Computed values

formula & symmetry & system & method & remark & result \\
\hline
Ti$_4$In$_3$ & P6$_3$/m, no. 176 & (10$\bar{1}$1) slab, slab thickness = 7.8 Å & DFT-r2SCAN & - & density of states within about 0.2 eV of the Fermi level 1.110 states/eV per atom \\
Ca2AgCu2 & C2/c & (010) surface, 11.1 Å film & DFT-r2SCAN & - & theoretical band gap 0.0 eV \\
WMo$_2$Al$_8$ & C2/m, no. 12 & - & PBEsol+DMFT & - & largest lasting moment of a d shell in the paramagnet 0.037 μB; largest instantaneous moment of a d shell 1.687 μB; mass enhancement of the quasiparticles 1.055 \\
SrCuPtGe$_2$ & I$\bar{4}$m2, no. 119 & (100) slab, slab thickness = 6.4 Å & DFT-PBEsol & - & theoretical band gap 0.0 eV \\
BaSrCuGe & R3m & (11-20) surface, 10.8 Å film & DFT-r2SCAN & - & mean distance to the nearest neighbour 2.795 Å; distance between the film's outermost nuclei 9.327 Å; shortest distance between two atoms 2.387 Å \\
Ra2CdBi2 & Ibam & neutral Cd interstitial, 30-atom cell, from the pure elements & N12 & doubtful: it includes the strain energy of another functional's geometry & defect formation energy 0.5 eV \\
Ir$_4$Rh$_5$Ni & P4/mmm, no. 123 & - & MACE-MPA-0 (machine-learned potential) & - & bulk modulus 334 GPa \\
CaPdAuGa$_2$ & P4/nmm, no. 129 & (100) slab, slab thickness = 6.3 Å & DFT-r2SCAN & - & work function 3.7 eV \\
PbMn2Br6 & C2/m & sheet, 2 layers & HSE06+D3(BJ) & doubtful & hole mass (harmonic mean over directions) 2.528 m_e \\
Ti$_2$Sn & P6$_3$/mmc, no. 194 & titanium-site magnesium (11-fold site), substitution level 1/24 & HISS & - & density of states within about 0.4 eV of the Fermi level 0.410 states/eV per atom \\
ZrInTe & P4/nmm, no. 129 & tellurium-site selenium, substitution level 1/8 & HSEsol & - & density of states within about 0.4 eV of the Fermi level 0.400 states/eV per atom \\
TaWMo$_4$ & Cmmm, no. 65 & (100) slab, slab thickness = 4.5 Å & DFT-PBEsol & - & density of states within about 0.2 eV of the Fermi level 1.086 states/eV per atom \\
ordered Mg$_{0.5}$Hg$_{0.5}$Te$_{0.75}$Se$_{0.25}$ & Pm, no. 6 & - & DFT-PBEsol & - & longitudinal speed of sound in a polycrystal 3.149 km/s; transverse speed of sound in a polycrystal 1.504 km/s; elastic Debye temperature 158.4 K \\
K$_2$AuI$_5$ & C2/m, no. 12 & - & mBEEF & doubtful & hole mass (harmonic mean over directions) 0.258 m_e \\
Ga$_2$GeTe & I$\bar{4}$2d, no. 122 & (110) slab, slab thickness = 16.8 Å & DFT-HSE06 & - & mean distance to the nearest neighbour 2.517 Å; distance between the film's outermost nuclei 15.71 Å; shortest distance between two atoms 2.434 Å \\
Mg$_2$PbMnO$_6$ & R3, no. 146 & - & PBEsol+U & doubtful & hole mass (harmonic mean over directions) 3.040 m_e \\
Sr2RuGa3 & P63/mmc & - & BEEF-vdW & doubtful: it includes the strain energy of another functional's geometry & energy of formation -0.4 eV per atom \\
TiIrCoGe & I-4m2 & - & DFT-r2SCAN & - & lattice constant a 3.873 Å; lattice constant c 7.090 Å; density 11.61 g/cm³; mean distance to the nearest neighbour 2.625 Å; shortest distance between two atoms 2.625 Å \\
In3Ga5As7Sb & P1 & Pb substituting for Ga (site 2 of 5), 1 in 10 & DFT-HSE06 & doubtful: it includes the strain energy of another functional's geometry & substitution energy 1.7 eV \\
NbNi$_2$ & I4/mmm, no. 139 & - & HISS & - & density of states within about 0.4 eV of the Fermi level 0.327 states/eV per atom \\
BaCF & C2/m, no. 12 & carbon-site phosphorus, substitution level 1/8 & PBEsol+D3(BJ) & doubtful: it includes the strain energy of another functional's geometry & substitution energy 0.7 eV \\
hexagonal delafossite ScCuO$_2$ & - & scandium-site chromium, 25% Cr doping & PBEsol+U+SOC & - & net spin moment of the cell 2.998 μB; largest spin moment on one atom 3.084 μB; largest orbital moment on one atom, in size 0.041 μB \\
SrAuP & P213 & (001) surface, 9.8 Å film & DFT-HSE06 & - & mean distance to the nearest neighbour 2.587 Å; distance between the film's outermost nuclei 9.252 Å; shortest distance between two atoms 2.330 Å \\
CuCo$_2$As$_2$O$_8$ & P$\bar{1}$, no. 2 & (001) slab, slab thickness = 12.4 Å & DFT-HSE06 & - & theoretical band gap 2.8 eV \\